First-principles data

Within r2SCAN+rVV10, the La₈Bi₄SbTe₃(0001) surface (R3̄m, No. 166) (outermost layer half a plane of La, subsurface SbTe₃) is found to have an E_vac − E_F of 2.27 eV.

Within DFT (r2SCAN), the (110) surface of La5RuSn2 (Pbam) (ending in Sn over 2 La) is found to have an E_vac − E_F of 2.85 eV.

Within DFT (r2SCAN), the SrAu₂InAl(001) surface (P4/nmm, No. 129) (outermost layer half a plane of Au, subsurface Sr) is found to have an E_vac − E_F of 3.20 eV.

the Sr₂NiPt₃Al₄(001) surface (P4̄m2, No. 115) (outermost layer half a plane of Sr, subsurface Pt) was studied in DFT (r2SCAN), where its E_vac − E_F equals 2.25 eV.

Within r2SCAN+rVV10, the (001) surface of AgCuHgSnTe4 (I-4) (ending in half a plane of Te over AgCu) is found to have an E_vac − E_F of 5.11 eV.

the Mg₂Ga₅(101) surface (I4/mmm, No. 139) (outermost layer Ga, subsurface 2 Ga) was studied in DFT (r2SCAN), where its E_vac − E_F equals 4.30 eV.

Within DFT (r2SCAN), the (100) surface of Pd2HfIn (Fm-3m) (ending in 2 Pd over HfIn) is found to have an E_vac − E_F of 4.49 eV.

Within DFT (r2SCAN), the LaNiRhSbP(001) surface (P4/nmm, No. 129) (outermost layer half a plane of La, subsurface Rh) is found to have an E_vac − E_F of 2.00 eV.

The (001) surface of Mg4InSn5 (P4/mmm) (ending in half a plane of In over Sn) was studied in DFT (r2SCAN), where its E_vac − E_F equals 4.05 eV.

the 1T-LiVS₂(101̄1) surface (outermost layer half a plane of Li, subsurface S) was studied in DFT (r2SCAN), where its E_vac − E_F equals 4.37 eV.

Within DFT (r2SCAN), the FeCo₃Ga₂(100) surface (P4/mmm, No. 123) (outermost layer FeGa₂, subsurface 3 Co) is found to have an E_vac − E_F of 4.00 eV.

Within DFT (r2SCAN), the ZrFe₄Al₈(110) surface (I4/mmm, No. 139) (outermost layer 2 Fe, subsurface 2 Al) is found to have an E_vac − E_F of 4.11 eV.

Within DFT (r2SCAN), the Tb₂Rh₃Sn₅(100) surface (Cmc2₁, No. 36) (outermost layer Tb₂Rh₃Sn₅, subsurface Tb₂Rh₃Sn₅) is found to have an E_vac − E_F of 4.26 eV.

the PuPt₂In₇(001) surface (I4/mmm, No. 139) (outermost layer 2 In, subsurface Pt) was studied in DFT (r2SCAN), where its E_vac − E_F equals 3.72 eV.

Within DFT (r2SCAN), the CaAu₂Si₂(101) surface (I4/mmm, No. 139) (outermost layer Ca, subsurface Au) is found to have an E_vac − E_F of 2.35 eV.

Within DFT (r2SCAN), the Sr₂PdAuIn₄(100) surface (Amm2, No. 38) (outermost layer SrAu, subsurface In) is found to have an E_vac − E_F of 2.59 eV.